DFT results

## MnRh2Sb (I4/mmm)
OFR2 results
magnetic moment: 1.06 μB/atom